Simulation summary

Calculations on monoclinic Li$_{2}$PdO$_{3}$ in C2/m with PBE yield an E$_{f}$ of -1.30 eV/atom.
With r²SCAN, we obtain for Chevrel-phase HgMo$_{6}$Se$_{8}$ a density of 7.23 g cm⁻³, an energy relative to competing phases of 54 meV atom⁻¹, a cohesive energy of 4.17 eV/atom and a DOS at the Fermi level of 0.40 per eV per atom.
Calculations on orthorhombic Rb$_{2}$CO$_{3}$ (rubidium carbonate) in Cmcm with r²SCAN yield a density of 1.98 g cm⁻³ and a cohesive energy of 4.71 eV/atom. As measured, Rb2CO3 (P21/c) has a density of 3.47 g/cm³.
With r²SCAN, we obtain for CaNi5GaSi2 in Cmcm a density of 6.05 g cm⁻³, a cohesive energy of 4.69 eV/atom and a DOS at the Fermi level of 0.47 per eV per atom.